{"formula": "amorphous In-Zn mixed oxide with a molar In-to-Zn ratio of 5:1", "case": "In atom (bonded to 5 O; 2.31 Å from the defect) at an O vacancy (charge +2; the missing O was bonded to 3 In and 1 Zn; nearest metals In at 2.2 Å, In at 2.3 Å, Zn at 2.7 Å, In at 2.7 Å and In at 3.4 Å)", "xc": "r²SCAN", "remark": "not checked against measurements; a learned potential made the glass; without the cell's charged background, about 0.2 eV higher per unit of positive charge; with the core hole its sign may differ", "initial-state In 1s core-level shift (CLS) from the mean In binding energy in the defect-free film [eV]": 0.20, "In 1s binding energy shift without final-state effects, relative to the same atom in the absence of the defect [eV]": 0.00}
{"formula": "amorphous In-Ga-Zn oxide (In:Ga:Zn = 3:1:1)", "case": "In atom (neighbours O at 2.06, 2.10, 2.14, 2.24 and 2.27 Å; nearest metal Zn at 3.22 Å; 2.65 Å from the defect) at interstitial H (charge +1; as a hydroxyl; nearest metals In at 2.5 Å, Ga at 2.6 Å, In at 2.7 Å, In at 2.7 Å and In at 2.7 Å)", "xc": "r²SCAN", "remark": "not checked against measurements; a learned potential made the glass; without the cell's charged background, about 0.2 eV higher per unit of positive charge; with the core hole its sign may differ", "initial-state In 1s core-level shift (CLS) from the mean In binding energy in the defect-free film [eV]": 0.46, "In 1s binding energy shift without final-state effects, relative to the same atom in the absence of the defect [eV]": 0.45}
{"formula": "amorphous indium gallium zinc oxide with an atomic ratio of In:Ga:Zn = 3:2:1", "case": "In atom (bonded to 6 O; 3.53 Å from the defect) at an O vacancy holding two H (charge 0; as two H on metals; the missing O was bonded to 1 In and 2 Ga; nearest metals Ga at 2.1 Å, In at 2.1 Å, Ga at 2.4 Å, Ga at 3.2 Å and In at 3.7 Å)", "xc": "r²SCAN", "remark": "not checked against measurements; a learned potential made the glass; with the core hole its sign may differ", "initial-state In 1s core-level shift (CLS) from the mean In binding energy in the defect-free film [eV]": 0.16, "In 1s binding energy shift without final-state effects, relative to the same atom in the absence of the defect [eV]": -0.03}
{"formula": "amorphous In-Zn oxide (In:Zn = 2:1)", "case": "In atom (bonded to 6 O; 3.53 Å from the defect) at an O vacancy holding one H (charge +1; as H on metal; the missing O was bonded to 3 In and 1 Zn; nearest metals Zn at 2.0 Å, In at 2.1 Å, In at 2.2 Å, In at 2.8 Å and In at 3.5 Å)", "xc": "r²SCAN", "remark": "not checked against measurements; a learned potential made the glass; without the cell's charged background, about 0.2 eV higher per unit of positive charge; with the core hole its sign may differ", "initial-state In 1s core-level shift (CLS) from the mean In binding energy in the defect-free film [eV]": 0.17, "In 1s binding energy shift without final-state effects, relative to the same atom in the absence of the defect [eV]": 0.00}